Calculated properties

When the neutral Zr vacancy in monoclinic ZrS2I2 (C2/m, no. 12) (periodic cell with 30 atoms) is calculated with r²SCAN+D3(BJ), the net spin magnetic moment per cell is 2 Bohr magnetons and the maximum atom-resolved spin moment is 0.376 Bohr magnetons.